HSE06 on r2SCAN geometries gives a Zn atom (bonded to 4 O; to 5 O without the defect; 2.43 Å from the defect) at an O vacancy (charge 0; the missing O was bonded to 3 In and 1 Zn; nearest metals In at 2.0 Å, Zn at 2.4 Å, In at 2.5 Å, In at 2.5 Å and In at 3.0 Å) in non-crystalline In–Ga–Zn oxide with [In]:[Ga]:[Zn] = 1:3:6 (remark: such values missed their lab check; a learned potential made the glass; it may ionize in a larger cell) a C_Q(⁶⁷Zn) of 22.1 MHz. r²SCAN gives a Zn atom (bonded to 4 O; 3.88 Å from the defect) at interstitial H (charge -1; as H on metal; nearest metals Zn at 1.6 Å, Ga at 2.6 Å, Zn at 2.7 Å, Zn at 3.0 Å and Ga at 3.0 Å) in amorphous Ga-Zn-O with Ga:Zn = 1:5 (remark: such values missed their lab check; a learned potential made the glass; usually not the lowest form at this charge; includes a lasting rearrangement of the glass) a C_Q(⁶⁷Zn) of 27.7 MHz and a quadrupole asymmetry parameter η of 0.31. LAK on r2SCAN geometries gives a Zn atom (bonded to 5 O at 2.00 to 2.24 Å) in amorphous In-Zn-O with In:Zn = 2:1 (defect-free, quenched sample 4) (remark: such values missed their lab check; a learned potential made the glass) a C_Q(⁶⁷Zn) of 18.6 MHz. LAK on r2SCAN geometries gives a Zn atom (with a share of the trapped electrons; neighbours O at 1.89, 2.04 and 2.07 Å; nearest metal In at 2.56 Å; 2.62 Å from the defect) at interstitial H (charge -1; as a hydroxyl; nearest metals Zn at 2.6 Å, Zn at 2.7 Å, In at 2.7 Å, Ga at 3.0 Å and Zn at 3.2 Å) in non-crystalline In–Ga–Zn oxide with [In]:[Ga]:[Zn] = 2:1:2 (remark: such values missed their lab check; a learned potential made the glass; it may ionize in a larger cell; metals trap two of the electrons, and in HSE06 such forms are almost never as stable as charge +1; includes a lasting rearrangement of the glass) a C_Q(⁶⁷Zn) of 27.7 MHz and a quadrupole asymmetry parameter η of 0.54.